First-principles data

Compound  System  Functional  Remark  Result
hydroxylated α-Al2O3(0001) surface with 15.3 bridging OH groups per nm²  band of the O-H stretch of hydrogen-bonded OH bonded to two Al (the higher in wavenumber of 2 such; one mode per cell) at the reacting site after the step O-H* + MoCl5 → O-MoCl4* + HCl, 1.4 nm² cell  rev-vdW-DF2  the product may have lower forms  ⟨d⟩ of the stretching bonds 0.982 angstrom
α-cristobalite SiO2(101) slab bearing 4.9 single silanols (≡Si-OH) per square nanometer of surface  band of the O-H stretch of hydrogen-bonded OH bonded to Si (one mode per cell) at the reacting site after the step Mo(CO)6 → Mo(CO)5* + CO, 1.6 nm² cell  PBEsol  the product may have lower forms  ⟨d⟩ of the stretching bonds 0.983 angstrom
bare Si(001) slab with the (2×1) reconstruction  band of the Sb-H stretch of SbH2 bonded to Si (the higher in wavenumber of 2 such; one mode per cell) at the reacting site after the step SbH3(g) → SbH2* + H* (at the two atoms of one dimer (bare Si and bare Si)), 2.4 nm² cell  r2SCAN+rVV10  the product may have lower forms  ⟨d⟩ of the stretching bonds 1.724 angstrom; bond-parallel Cartesian force constant k_∥ between the two bonded atoms 13.2 eV/Å²
β-Si3N4(0001) with 6.0 NH2 and 6.0 NH per nm²  band of the symmetric N-H stretch of weakly hydrogen-bonded NH2 bonded to Si (4 modes per cell) at the reacting site before the step N-MoF5* + NH3 → N-MoF4(NH2)* + HF (earlier: MoF6 binds at N-H and loses F as HF; one surface proton had also moved), 1.5 nm² cell  r2SCAN+rVV10  -  ⟨d⟩ of the stretching bonds 1.012 angstrom; bond-parallel Cartesian force constant k_∥ between the two bonded atoms 41.8 eV/Å²; hydrogen-bond length from H to F or N 2.40 Å